{"formula": "Mg2O3Zn", "sg": "P21/m, #11", "case": "neutral O vacancy defect (next to 5 Mg and 1 Zn), 24-atom cell, from the pure elements", "xc": "SevenNet-0 (machine-learned potential)", "defect formation energy [eV]": 6.41}
{"formula": "B2Mn", "sg": "P6/mmm, #191", "case": "neutral N interstitial, 24-atom cell, B-rich", "xc": "WC", "remark": "doubtful: it includes the strain energy of another functional's geometry", "defect formation energy [eV]": 5.02}
{"formula": "B5NP4", "sg": "Cm, #8", "case": "neutral B vacancy defect (site 3 of 5), 30-atom cell, from the pure elements", "xc": "PET-OMat-S (machine-learned potential)", "defect formation energy [eV]": 1.52}
{"formula": "baddeleyite-type HfO2", "case": "neutral H interstitial, 24-atom cell, O-rich", "xc": "r²SCAN+D3(BJ)-ATM", "remark": "doubtful: it includes the strain energy of another functional's geometry", "defect formation energy [eV]": 2.70}
{"formula": "N2SiZn", "sg": "P3m1, #156", "case": "neutral N vacancy defect (next to 1 Si), 36-atom cell, from the pure elements", "xc": "LDA", "remark": "doubtful: it includes the strain energy of another functional's geometry", "defect formation energy [eV]": 3.10}
{"formula": "Si3GeSn2", "sg": "P3m1", "case": "neutral Si-on-Sn antisite (next to 3 Ge and 1 Si), 24-atom cell, from the pure elements", "xc": "PBEsol", "defect formation energy [eV]": -0.14}
{"formula": "Mo3NbS7Se", "sg": "P3m1, #156", "case": "neutral antisite Nb on the Mo sublattice (site 2 of 3), 36-atom cell, from the pure elements", "xc": "PBE", "remark": "doubtful: it includes the strain energy of another functional's geometry", "defect formation energy [eV]": -0.43}
{"formula": "Ag2Ba2CS", "sg": "P-6m2, #187", "case": "neutral interstitial S, 24-atom cell, from the pure elements", "xc": "PBE+D3", "remark": "doubtful: it includes the strain energy of another functional's geometry", "defect formation energy [eV]": 2.87}